| Compound | Space group | System | Theory | Result |
|---|---|---|---|---|
| NbTi3O8 | C222 | (001)-plane biaxial strain: -1% | GGA-PBE | maximum local spin moment 0.086 μ_B; energy difference ΔE with respect to the unstrained lattice 1.512 meV/atom; mean in-plane normal stress in the tension-positive convention -1.897 GPa |
| BFO | R3m | under 12 GPa | PBE+U | computed energy band gap 0.00 eV |